{"formula": "Sc8PSe3S3", "sg": "No. 166", "xc": "r2SCAN", "magnitude of e²qQ/h at the S site [MHz]": 0.914, "S NQR frequency ν_NQR (highest line) [MHz]": 0.462}
{"formula": "Sc3ZnN", "sg": "No. 167", "xc": "r2SCAN", "magnitude of e²qQ/h at the Zn site [MHz]": 3.75, "Zn NQR frequency ν_NQR (highest line) [MHz]": 1.13, "electric field gradient V_zz at N [×10²¹ V/m²]": 0.17, "electric field gradient asymmetry η at the nitrogen nucleus": 0.00, "magnitude of e²qQ/h at the N site [MHz]": 0.084, "N NQR frequency ν_NQR (highest line) [MHz]": 0.063}